DFT results

r2SCAN gives MgCu3Zn3 in P63/m a width of hyperbolic range of 0.00 eV and a mean interband ε2 from 800 to 2500 nm of 38.

r2SCAN predicts that cubic DyNi4Au in F-43m, #216 has an energy of formation of -0.38 eV/atom.

r2SCAN predicts that YNi4Sn12 in Im-3 has a bulk modulus of 81 GPa.

r2SCAN predicts that CsCuRhF6 in Imma has a net moment of 0.00 μB/atom.

r²SCAN+rVV10 predicts that 119Sn Mössbauer spectroscopy of monoclinic Sr5SnSe6 in C2/m, #12 has an isomer shift against CaSnO3 or SnO2 (Sn) of 4.01 mm/s, a quadrupole splitting (Sn) of 0.00 mm/s, a field gradient Vzz (Sn) of 0.024 ×10²¹ V/m² and a field gradient's asymmetry (Sn) of 0.86.

r2SCAN predicts that monoclinic La2C2Se in C2/c, #15 has a colour CIELAB (L*) of 66, a colour CIELAB (a*) of 19, a colour CIELAB (b*) of 34 and a colour CIELAB (C*) of 39.

r2SCAN gives BaPtCuIn5 in Imm2 a reflectance (450 nm) of 61 %, a reflectance (550 nm) of 67 %, a reflectance (633 nm) of 67 % and a reflectance (650 nm) of 67 %.

r2SCAN predicts that orthorhombic N2H9InP2O8 in Fdd2, #43 has a mean electron mass of 0.47 m_e.

r²SCAN+rVV10 predicts that orthorhombic NaCuThSe3 in Cmcm, #63 has an electron mass (along a) of 0.68 m_e, an electron mass (along b) of 1.1 m_e and an electron mass (along c) of 2.4 m_e.

r²SCAN+U shifted to the HSE06 gap gives monoclinic Na4NiSeO6 in C2, #5 a refractive index at 589 nm (perpendicular to the ab plane) of 1.79, a refractive index at 589 nm (nearly perpendicular to the ac plane) of 1.85 and a refractive index at 589 nm (at 6° from a) of 1.86.

r2SCAN predicts that Sr2Ir4ZnGe3 in P-4m2 has a reflectance (450 nm) of 55 %, a reflectance (550 nm) of 54 %, a reflectance (633 nm) of 53 % and a reflectance (650 nm) of 53 %.

r2SCAN gives tetragonal Sc2AgIn in P4/mmm, #123 an absorption of a small sphere in water (400 to 700 nm) of 20 μm²/μm³ and an absorption of a small sphere in water (700 to 1350 nm) of 7.5 μm²/μm³.

r2SCAN predicts that orthorhombic SrAlH5 in Pbcm, #57 has a computed least direct gap of 3.85 eV.

r2SCAN gives orthorhombic Mg2Ni2Sn in Immm, #71 a quadrupole coupling size (Ni) of 5.36 MHz, a highest NQR line (Ni) of 2.79 MHz, a field gradient Vzz (Sn) of 25.0 ×10²¹ V/m² and a field gradient's asymmetry (Sn) of 0.68.

r²SCAN+U predicts that orthorhombic TbMn2O5 in Pbam, #55 has a mean Bader charge (Tb) of 2.24 e, a mean Bader charge (Mn) of 1.91 e and a mean Bader charge (O) of -1.21 e.

r2SCAN gives tetragonal Ca2Rh4GeP3 in P-4m2, #115 a permittivity at 633 nm (ε1) of -6.0 and a permittivity at 633 nm (ε2) of 14.